- gas-phase dissociative ionization e⁻ + CH2=CMeCOOMe → CH3OC(O)CCH2⁺ (rearranged) + CH3 + 2 e⁻, parent molecule: methyl methacrylate: ωB97M-V//ωB97X-D3(BJ) thermochemical reaction threshold ΔE(0 K) 12.40 eV
- the gas-phase ion-pair formation e⁻ + GaF2Br → GaF2⁺ + Br⁻ + e⁻: B2GP-PLYP-D3(BJ)//ωB97X-D3(BJ) (remark: not checked against measurements) thermochemical reaction threshold ΔE(0 K) 9.56 eV
- the gas-phase dissociative electron attachment e⁻ + B(SiH3)Cl2 → B(SiH3)Cl⁻ + Cl: ωB97M-V//ωB97X-D3(BJ) (remark: not checked against measurements; a ground state's spin is unsure) thermochemical reaction threshold ΔE(0 K) 4.28 eV
- gas-phase dissociative electron attachment e⁻ + HfCl3(NEtMe) → HfCl3⁻ + NEtMe: PBE0-D3(BJ)//ωB97X-D3(BJ) (remark: not checked against measurements) thermochemical reaction threshold ΔE(0 K) 2.91 eV
- gas-phase ion-pair formation e⁻ + Al(iPr)2 → Al(iPr)⁺ + iPr⁻ + e⁻: ωB97M-V//ωB97X-D3(BJ) (remark: not checked against measurements) thermochemical reaction threshold ΔE(0 K) 8.77 eV
- dissociative ionization of gas-phase RuBr4 by electron impact to give RuBr3⁺ + Br + 2e⁻: ωB97M-V//ωB97X-D3(BJ) (remark: not checked against measurements; a ground state's spin is unsure) thermochemical reaction threshold ΔE(0 K) 11.18 eV
- dissociative ionization of gaseous CF3CF2CH3 into CH3CF2CF2 + F⁺ + 2 e⁻ by electron impact, parent molecule: 1,1,1,2,2-pentafluoropropane: B2GP-PLYP-D3(BJ)//ωB97X-D3(BJ) (remark: this method's mean absolute error is over its lab check's limit) thermochemical reaction threshold ΔE(0 K) 22.65 eV
- the gas-phase dissociative ionization e⁻ + RhCp(CO)(NMe3) → RhCp(CO) + NMe3⁺ + 2 e⁻: ωB97M-V//ωB97X-D3(BJ) (remark: not checked against measurements; a ground state's spin is unsure) thermochemical reaction threshold ΔE(0 K) 9.15 eV
- dissociative attachment process e + O2CH → O⁻ + HCO in the gas phase, parent molecule: the neutral radical of the formato ligand: PBE0-D3(BJ)//ωB97X-D3(BJ) (remark: not checked against measurements) thermochemical reaction threshold ΔE(0 K) 3.03 eV
- dissociative ionization of gas-phase NiBr(NH2) by electron impact to give Ni(NH2)⁺ + Br + 2e⁻: CCSD(T)//ωB97X-D3(BJ) (remark: not checked against measurements) thermochemical reaction threshold ΔE(0 K) 11.25 eV
- gas-phase DEA channel CuCl(thf) + e⁻ → CuCl⁻ + THF, thf: tetrahydrofuran: ωB97M-V//ωB97X-D3(BJ) (remark: not checked against measurements) thermochemical reaction threshold ΔE(0 K) 0.12 eV
- reaction La(OH)3(g) + e⁻ → La(OH)2(g) + OH⁺(g) + 2e⁻: B2GP-PLYP-D3(BJ)//ωB97X-D3(BJ) (remark: not checked against measurements) thermochemical reaction threshold ΔE(0 K) 18.08 eV
- reaction W(CO)(NH3)(g) + e⁻ → W(NH3)(g) + CO⁺(g) + 2e⁻: B2GP-PLYP-D3(BJ)//ωB97X-D3(BJ) (remark: not checked against measurements) thermochemical reaction threshold ΔE(0 K) 15.66 eV
- non-resonant production of the Al⁺/Cl⁻ ion pair by electron impact on gaseous AlCl: CCSD(T)//ωB97X-D3(BJ) (remark: not checked against measurements) thermochemical reaction threshold ΔE(0 K) 7.61 eV
- gas-phase dissociative electron attachment e⁻ + GaCl(NEtMe) → Ga(NEtMe) + Cl⁻: B2GP-PLYP-D3(BJ)//ωB97X-D3(BJ) (remark: not checked against measurements) thermochemical reaction threshold ΔE(0 K) -1.05 eV
- dissociative ionization of gaseous TiF2(OH)2 into TiF(OH)2 + F⁺ + 2 e⁻ by electron impact: ωB97M-V//ωB97X-D3(BJ) (remark: not checked against measurements) thermochemical reaction threshold ΔE(0 K) 23.04 eV
- polar dissociation of an isolated InF3(C2H4) molecule to InF3⁻ and C2H4⁺ by electron impact: ωB97M-V//ωB97X-D3(BJ) (remark: not checked against measurements) thermochemical reaction threshold ΔE(0 K) 8.54 eV
- gas-phase ion-pair formation e⁻ + THF → C4H7O⁺ (SMILES [CH]1CCCO1) + H⁻ + e⁻, parent molecule: tetrahydrofuran: B2GP-PLYP-D3(BJ)//ωB97X-D3(BJ) (remark: not checked against measurements) thermochemical reaction threshold ΔE(0 K) 9.49 eV
- gas-phase ion-pair dissociation e⁻ + TiH2Cl2 → TiHCl2⁺ + H⁻ + e⁻: CCSD(T)//ωB97X-D3(BJ) (remark: not checked against measurements; some of this molecule's thresholds have a large triples correction; a ground state's spin is unsure) thermochemical reaction threshold ΔE(0 K) 10.17 eV
- the gas-phase ion-pair formation e⁻ + Hf(EtCp)(NMe2)2 → Hf(NMe2)2⁺ + EtCp⁻ + e⁻: ωB97M-V//ωB97X-D3(BJ) (remark: not checked against measurements) thermochemical reaction threshold ΔE(0 K) 8.39 eV
- the gas-phase dissociative ionization e⁻ + SiCl4(PMe3) → SiCl4 + PMe3⁺ + 2 e⁻: r2SCAN-D4//ωB97X-D3(BJ) (remark: not checked against measurements) thermochemical reaction threshold ΔE(0 K) 7.75 eV
- polar dissociation of an isolated CHF2CF2CH2F molecule to CHF2CF2⁻ and CH2F⁺ by electron impact, parent molecule: 1,1,2,2,3-pentafluoropropane: PBE0-D3(BJ)//ωB97X-D3(BJ) (remark: not checked against measurements) thermochemical reaction threshold ΔE(0 K) 11.62 eV
- dissociative ionization of gas-phase SOCl2 by electron impact to give SCl2⁺ + O + 2e⁻: CCSD(T)//ωB97X-D3(BJ) (remark: not checked against measurements) thermochemical reaction threshold ΔE(0 K) 13.81 eV
- the gas-phase dissociative ionization e⁻ + MoO2EtCl → Mo(O)EtCl + O⁺ + 2 e⁻: PBE0-D3(BJ)//ωB97X-D3(BJ) (remark: not checked against measurements; a ground state's spin is unsure) thermochemical reaction threshold ΔE(0 K) 20.17 eV
- dissociative ionization of gas-phase SeF3 by electron impact to give SeF2⁺ + F + 2e⁻: CCSD(T)//ωB97X-D3(BJ) (remark: not checked against measurements) thermochemical reaction threshold ΔE(0 K) 12.46 eV
- gas-phase dissociative ionization e⁻ + GaH2(OiPr) → GaH(OiPr)⁺ + H + 2 e⁻: CCSD(T)//ωB97X-D3(BJ) (remark: not checked against measurements) thermochemical reaction threshold ΔE(0 K) 10.21 eV
- the gas-phase dissociative electron attachment e⁻ + MoCl2I → MoClI + Cl⁻: r2SCAN-D4//ωB97X-D3(BJ) (remark: not checked against measurements) thermochemical reaction threshold ΔE(0 K) 0.44 eV
- RuBr⁻ + Cl dissociation channel of electron attachment to an isolated RuClBr molecule: r2SCAN-D4//ωB97X-D3(BJ) (remark: not checked against measurements) thermochemical reaction threshold ΔE(0 K) 2.62 eV
- gas-phase ion-pair formation e⁻ + mmp → CH3OCH2C(O)CH3⁺ + CH3⁻ + e⁻, parent molecule: 1-methoxy-2-methyl-2-propoxyl radical: r2SCAN-D4//ωB97X-D3(BJ) (remark: not checked against measurements) thermochemical reaction threshold ΔE(0 K) 8.92 eV
- gas-phase DEA channel MoCl(CO) + e⁻ → MoCl⁻ + CO: r2SCAN-D4//ωB97X-D3(BJ) (remark: not checked against measurements; a ground state's spin is unsure) thermochemical reaction threshold ΔE(0 K) 0.50 eV
- gas-phase dissociative ionization e⁻ + ZrCl2(NMe2)2 → ZrCl2(NMe2) + NMe2⁺ + 2 e⁻: r2SCAN-D4//ωB97X-D3(BJ) (remark: not checked against measurements; a ground state's spin is unsure; the ion is taken intact, though it has a lower isomer) thermochemical reaction threshold ΔE(0 K) 12.21 eV
- gas-phase dissociative electron attachment e⁻ + Zn(OH)(dmap) → Zn(OH) + dmap⁻, dmap: 1-dimethylamino-2-propoxo: ωB97M-V//ωB97X-D3(BJ) (remark: not checked against measurements) thermochemical reaction threshold ΔE(0 K) 2.44 eV